Simulation summary

When hexagonal ordered Ta0.25Nb0.75N (P-6) is calculated with DFT (r2SCAN), the formation energy is -1.35 eV/atom.

We ran DFT (r2SCAN) on trigonal Sr4Ag7S8 (P3m1) and found that its density is 5.14 g/cm³, its energy above competing phases is 43 meV/atom, its cohesive energy is 3.74 eV/atom and its states at Fermi level is 0.39 per eV per atom.

We ran DFT (r2SCAN) on a (3 1 -1)-oriented monoclinic GdY17Ga6O36 surface (Cm) (remark: may be polar) and found that its surface energy is 1.18 J/m2.

We ran DFT (PBEsol) on hexagonal KTa2W2N5 (P-6m2) and found that its density is 12.58 g/cm³, its energy above competing phases is -13 meV/atom and its states at Fermi level is 0.06 per eV per atom.

We ran DFT (r2SCAN) on KCuSe (P63/mmc) and found that its net magnetic moment is 0.00 μB/atom.

We ran DFT (PBEsol) on hexagonal Tc3C (P-6m2) and found that its volume is 11.9 Å³/atom.

When hexagonal PbBe4TiO7 (P6_3mc) is calculated with DFT (r2SCAN), the bulk modulus is 209 GPa.

We ran DFT (r2SCAN) on rhombohedral NaTi2TaC2O2 (R-3m) and found that its bulk modulus is 188 GPa.

When a (0 1 1)-oriented monoclinic Rb2KHgInTeS3 surface (P2_1/c) is calculated with DFT (r2SCAN), the surface energy is 0.20 J/m2.

When monoclinic Ti2Nb3O7(PO4)3 (P2/c) is calculated with hybrid DFT (HSE06), the calculated least direct gap is 3.93 eV.

We ran hybrid DFT (HSE06) on monoclinic ZrNb2O7 (C2/c) and found that its calculated band gap is 4.38 eV.

We ran SCAN on a He_i center in monoclinic Al7O9N (C2/m) and found that its change of the cell's net moment with one He atom added is 0.00 μB.

When orthorhombic PdPt3Sn4S4 (Pca2_1) is calculated with r2SCAN+rVV10, the density is 9.29 g/cm³, the energy above competing phases is 2 meV/atom and the cohesive energy is 4.73 eV/atom.

We ran r2SCAN+U on Ba4CaLaFe6O16 (P4/mmm) and found that its net magnetic moment is 0.32 μB/atom.

When interstitial H in MgCd3Sb8Si2Br16 (P3m1) is calculated with the study of a defect (r2SCAN+rVV10, against HSE06's band edges), the defect's formation energy in mid-gap, under the growth that favours it is 1.44 eV.

We ran r2SCAN+rVV10 on monoclinic CaMgCd2S4 (Pc) and found that its density is 3.38 g/cm³, its energy above competing phases is 107 meV/atom and its cohesive energy is 3.71 eV/atom.